Simulation summary

compound & symmetry & system & method & remark & result \\
\hline
Si7Ge9 & P3m1 & ε_[0001] = +1.6%, uniaxial & r2SCAN meta-GGA & - & unit cell dimension a 3.911 Å; c-axis lattice parameter 26.30 Å; density ρ 4.053 g cm⁻³; mean nearest-neighbour distance 2.408 Å; min. Si–1NN distance 2.389 Å; maximum distance from Si to its first-shell neighbors 2.442 Å \\
rubidium thallium mercury sulfide RbTlHgS2 & P2/c & - & r2SCAN+rVV10 & doubtful & orientationally averaged effective hole mass (harmonic average) 0.844 m_0 \\
scandium aluminum nitride ScAlN2 & Pmm2 & - & HISS & - & calculated band gap Eg 2.59 eV \\
ZrZnAg2 & I-4m2 & - & r2SCAN meta-GGA & - & heat of formation -0.09 eV/atom \\
intermetallic MoFe2Ni & P4/mmm & under an applied pressure of 2.5 GPa & r2SCAN meta-GGA & doubtful & lowest ω_opt(Γ) (< 0 if imaginary) 173.4 cm⁻¹ \\
intermetallic NiCo2Pd & P4mm & - & DFT (PBEsol) & - & density ρ 10.16 g cm⁻³; mean nearest-neighbour distance 2.461 Å; unit cell dimension a 2.571 Å; c-axis lattice parameter 6.991 Å; mean bond length between the Ni site and its 12 nearest neighbours 2.546 Å \\
RhLaSiN & P4/nmm & - & r2SCAN meta-GGA & - & calculated band gap Eg 0.00 eV \\
Nb2N & P42/mnm & - & HISS & - & density of states within about 0.2 eV of the Fermi energy 0.547 states/eV per atom \\
intermetallic Hf3TaPd2 & P4mm & - & r2SCAN+rVV10 & - & density of states within about 0.2 eV of the Fermi energy 0.605 states/eV per atom \\
Hg2Mg2STe3 & Pmm2 & - & MACE-MPA-0 (machine-learned potential) & - & lowest ω_opt(Γ) (< 0 if imaginary) 17.73 cm⁻¹ \\
ScKPo2 & P6_3/mmc & - & SG4 & doubtful & mean clamped-ion dielectric constant 10.70; mean long-wavelength refractive index 3.272 \\
Ga2In2As3Sb & P3m1 & under an applied pressure of 1.5 GPa & r2SCAN meta-GGA & - & lowest ω_opt(Γ) (< 0 if imaginary) 28.62 cm⁻¹ \\